Calculated properties

tetragonal intermetallic RhIn5 in I4/mcm | vdW-DF-cx | density of states within about 0.4 eV of the Fermi energy 0.412 states/eV per atom
intermetallic MgZr2, (10-11) film, approx. thickness 14 Å, Ca instead of the outermost Mg | WC | density of states within about 0.2 eV of the Fermi energy 1.088 states/eV per atom
monoclinic MoVPt2Se8 (molybdenum vanadium platinum selenide) in P2, neutral point defect Va_Pt (site 1 of 2), supercell size: 24 atoms, reference: pure elements | PET-OMat-S (machine-learned potential) (remark: doubtful: it includes the strain energy of another functional's geometry) | ΔE_f 1.99 eV
monoclinic MgZnPbSnTe4 in P2/m | HSE06 | calculated band-gap energy 0.00 eV
tetragonal ZrPd5As (zirconium palladium arsenide) in P4/mmm, neutral point defect v_Zr, supercell size: 28 atoms, reference: pure elements | HSE06 (remark: doubtful: it includes the strain energy of another functional's geometry) | ΔE_f 3.31 eV
Y2PdGa in P4/mmm, Ge substituting for Ga, 1 in 8 | HSE12s | density of states within about 0.4 eV of the Fermi energy 0.461 states/eV per atom
RhCu2 in P-3m1, (0001) surface, 12.5 Å film | HSE06 | density of states within about 0.2 eV of the Fermi energy 0.530 states/eV per atom
tetragonal intermetallic V3Cr2 in I4/mmm | BEEF-vdW | formation energy per atom -0.06 eV atom⁻¹
monoclinic Ti7PtC5 (titanium platinum carbide) in Cm, distant pair | r2SCAN+SOC | density of states within about 0.4 eV of the Fermi energy 0.520 states/eV per atom
orthorhombic Ti2CoPdGe2 (titanium cobalt palladium germanide) in Amm2, point defect Ir_Co (next to 4 Ge, 2 Pd and 6 Ti), 1/6 substitution | SevenNet-l3i5 (machine-learned potential) | substitution energy -0.51 eV
anti-CdCl2-type Cs2O (11-20) surface in R-3m, slab thickness = 12.4 Å | LDA | electron affinity 1.74 eV; vs measured: Cs2O (R-3m): electron affinity = 0.6 eV
monoclinic ordered Ga0.2Al0.8As0.4Sb0.6 in Cm | LDA | volume 25.8 A^3/atom
rhombohedral Ta3C2 (tantalum carbide) in R-3c | PET-OMAD-S (machine-learned potential) | volume 12.6 A^3/atom
triclinic Cu3AgHg2Si2S8 in P1 | PET-OMat-S (machine-learned potential) | bulk modulus B 66 GPa
LaZnGa3, (100) film, about 9 Å thick | r2SCAN | calculated band-gap energy 0.00 eV
monoclinic intermetallic Ti6RhNi5 (100) surface in C2/m, slab thickness = 6.4 Å | PBEsol | avg. NN distance r_NN 2.501 Å | separation of the film's two opposite outermost atomic planes 4.381 Å | minimum nearest-neighbour distance 2.403 Å
CrMnRuSb in F-43m, (110) surface, 8.6 Å film | r2SCAN (remark: doubtful) | electron work function 4.24 eV
monoclinic La4H8Br3Cl in Pm | HSE06+D3 | average distance d_avg from Br to the 7 nearest atoms 3.110 Å | average distance d_avg from Cl to the 7 nearest atoms 2.977 Å
trigonal ZrSnPt3Se10 (zirconium tin platinum selenide) in P3m1, point defect Bi_Se (site 7 of 10), 1/30 substitution | r2SCAN+D3(BJ) | substitution energy 0.54 eV
hexagonal Lu2O2Se (11-20) surface in P63/mmc, slab thickness = 5.6 Å | PBEsol | γ_surf 1.17 J m⁻²
intermetallic Pd6AuZn2, (010) film, t_film ≈ 11 Å, surface ∥ parent {001}_tet, Pt replacing the outermost Pd | r2SCAN | density of states within about 0.2 eV of the Fermi energy 0.669 states/eV per atom
BaMgAsF in P4/nmm, (100) surface, 13.1 Å film | HSE06 | avg. NN distance r_NN 2.597 Å | separation of the film's two opposite outermost atomic planes 10.96 Å | minimum nearest-neighbour distance 2.497 Å
monoclinic YO2 (yttrium oxide) in C2/m, (010) slab, slab thickness = 5.6 Å | HSE06 | calculated band-gap energy 3.46 eV
orthorhombic BaYb2NiO5 (barium ytterbium nickel oxide) in Immm | HSE06 (remark: doubtful) | calculated band-gap energy 2.94 eV
monoclinic intermetallic Ca3Ag2Al9 in C2/m, neutral point defect N_i, supercell size: 28 atoms, reference: pure elements | PBEsol | ΔE_f -0.93 eV
rhombohedral BiGaSnTe (bismuth gallium tin telluride) in R3m, sheet, 2L | LDA (remark: doubtful) | electron work function 4.23 eV
tetragonal Ni2GaO4 (nickel gallium oxide) in I41/amd, point defect Co_Ni, 1/8 substitution | HISS | density of states within about 0.4 eV of the Fermi energy 0.070 states/eV per atom | degree of spin polarisation around E_F 100 % | net spin magnetization integrated over the cell 11 μ_B | maximum local spin moment 1.746 μ_B
trigonal Zr3Ti3CoSe2 (zirconium titanium cobalt selenide) in P31m | PBEsol+DMFT | maximum dynamically screened moment of a d shell in the paramagnetic state 0.145 μ_B | largest instantaneous d-shell magnetic moment 1.625 μ_B
monoclinic W2N3 (tungsten nitride) in Cm, neutral point defect W_i, 30-atom simulation cell | vdW-DF2 (remark: doubtful: the average over energy may be far from the value at the Fermi level itself, and can even change the other way) | density of states within about 0.4 eV of the Fermi energy 0.229 states/eV per atom
intermetallic NbW8, (100) film, approx. thickness 10 Å, Mo instead of the outermost W | HSE06 (remark: doubtful) | density of states within about 0.2 eV of the Fermi energy 0.658 states/eV per atom
Th3N4 in R-3m, neutral Th vacancy (4-fold site), 28-atom cell, N-rich | optB88-vdW (remark: doubtful: it includes the strain energy of another functional's geometry) | ΔE_f 6.81 eV
monoclinic intermetallic La3Ni7Cu2 (100) surface in C2/m, slab thickness = 8.2 Å | LDA (remark: doubtful: it includes the strain energy of another functional's geometry) | γ_surf 1.65 J m⁻²